First-principles data

We ran r²SCAN on orthorhombic AlMgNO (010) [Pca21, No. 29] (top layer MgO, then AlN) and found that its energy of the lowest unoccupied surface state below the CBM is 0.62 eV and its isotropic surface stress f (tensile positive) is 0.1 N/m.

We ran HSE06 on Si on Hf's site in HfO2 [Pca21] and found that its (+1/0) donor level above the valence band is 0.97 eV, its (+1/0) donor level below the conduction band is 5.11 eV, its (0/−1) acceptor level above the valence band is 4.96 eV, its (0/−1) acceptor level below the conduction band is 1.12 eV, its (−1/−2) double acceptor level above the valence band is 5.06 eV and its (−1/−2) double acceptor level below the conduction band is 1.02 eV.

When a substitutional P dopant in open-framework elemental silicon (Si24) [Cmcm, No. 63] (Wyckoff site 8f, x = 0, y = 0.03, z = 0.09) is calculated with HSE06, the (+1/0) donor level above the valence band is 1.00 eV and the (+1/0) donor level below the conduction band is 0.03 eV. Experiment gives Si (Fd-3m) a defect level above the valence band of 1.056 eV (for P, donor). Experiment gives Si (diamond, Fd-3m) a defect level below the conduction band of 0.045 eV (for P, donor).

We ran r2SCAN with HSE06 band edges on a Mg interstitial in cubic Mg6O8Zr [Fm-3m, No. 225] (remark: further charges may be stable; The perfect crystal gains by a distortion that a defect or a carrier set off in another calculation, so it is probably unstable at 0 K, and these numbers are for the undistorted form) and found that its (+2/+1) double donor level above the valence band is 4.74 eV and its (+2/+1) double donor level below the conduction band is 1.47 eV.

We ran r²SCAN on rhombohedral AsCuGeSe (0001) [R3m, No. 160] (top layer Cu, then Se) and found that its work function φ is 3.87 eV.

When Sr on Ag's site in Ag2CdSnSeS3 [Cm] (in the growth that favours it most) is calculated with r2SCAN+rVV10 with HSE06 band edges, the formation energy for EF in the middle of the band gap is 1.10 eV.

We ran r²SCAN on cubic Cu9Ga4 [P-43m, No. 215] and found that its formation energy from the elements is -0.12 eV per atom.

When Cr_i migration in rocksalt magnesium monoxide (3+ charge state, unpaired electrons: 3) is calculated with HSE06 (remark: 1 of the search's elastic bands or relaxations gave no result, which could hide a lower path; In r2SCAN a form with the displaced host atom further from the guest, or the host further rearranged, lies up to 0.8 eV below the lowest compact form), the barrier to long-range migration in three dimensions is 1.49 eV.

When the (10-11) surface plane of rhombohedral barium hydride nitride (Ba2NH) [R-3m, No. 166] (top layer half a layer of H, then Ba) is calculated with r²SCAN, the outward relaxation of surface H atoms relative to the slab center is -0.54 Å.

When orthorhombic FeSiU [Pnma, No. 62] is calculated with r²SCAN, the magnetization M is 0.18 μB/atom.

When substitutional Si on the Hf site next to substitutional Ta on the Hf site in monoclinic ordered Hf0.5Zr0.5O2 [Pc, No. 7] (ordered alloy) is calculated with PBE0 (remark: some electrons of Si_Hf–Ta_Hf(-4) may be the host's own; Si_Hf–Ta_Hf(-4) may not be converged), the metastable (−3/−4) transition level above the valence band is 5.71 eV.

We ran r2SCAN+rVV10 with HSE06 band edges on Al on Si's site in La3CuSiSe7 [P63] and found that its (0/−1) acceptor level above the valence band is 0.06 eV and its (0/−1) acceptor level below the conduction band is 2.21 eV.

When monoclinic Bi2CaO4 [C2/c, No. 15] is calculated with r²SCAN, the volume is 17.7 Å³/atom.

When a substitutional Al dopant next to a C interstitial in cubic carbon (C) [Fd-3m, No. 227] is calculated with HSE06 (remark: Al_C–C_i(+3) has rearranged away from the named sites; Al_C–C_i(+3) may not be converged), the net spin moment at charge +3 is 0 μB.

We ran HSE06 on monoclinic In2O5Sr2 (100) [C2/m, No. 12] (top layer O, then SrO, from the bulk band edges) and found that its CBM depth below vacuum is 1.79 eV.

We ran r2SCAN+rVV10 with HSE06 band edges on substitutional Cl on the O site in monoclinic I2OTa [C2/m, No. 12] and found that its spectral width of the emission at T = 300 K (h⁺ capture, initial q = 0) is 0.28 eV.